Computed values

- LiAgCl2 (lithium silver chloride) in P4/mmm, no. 123, (110) surface, film 5.3 angstroms in thickness: DFT (PBEsol) ionization energy 5.4 eV
- sodium ferrite (NaFeO2) in R-3m, no. 166, (11-20) surface, film 5.7 angstroms in thickness: r2SCAN meta-GGA (remark: doubtful) ionization energy 3.7 eV
- β-silicon nitride(0001) slab, film 7.3 angstroms in thickness: DFT (PBEsol) ionization energy 5.8 eV
- Si2CGe(11-20) slab in P3m1, no. 156, film 3.5 angstroms in thickness: DFT (PBE) ionization energy 4.5 eV
- Co2GeS2Se(001) slab in P2_1, no. 4, film 11.1 angstroms in thickness: DFT (PBEsol) ionization energy 5.1 eV
- Cd2Hg3SeTe4(100) slab in Imm2, no. 44, film 9.1 angstroms in thickness: PBE+D3(BJ) ionization energy 5.1 eV
- pyrite-type palladium diselenide(100) slab, film 6.3 angstroms in thickness: r2SCAN meta-GGA ionization energy 5.3 eV
- InSbSe3 in R3m, no. 160, nanosheet, 1 layer thick: r2SCAN+D4 (remark: doubtful) ionization energy 6.1 eV
- WSSe in R3m, sheet, 2 layers: DFT-LDA (remark: doubtful) ionization energy 5.9 eV
- baddeleyite-type hafnia(010) slab, film 10.4 angstroms in thickness: HSE03 ionization energy 4.5 eV
- Hf3ZrSe7Te, nanosheet: DFT (PBE) ionization energy 5.3 eV
- GaAl2Sb2As(100) slab in Imm2, no. 44, film 4.3 angstroms in thickness: r2SCAN meta-GGA ionization energy 5.4 eV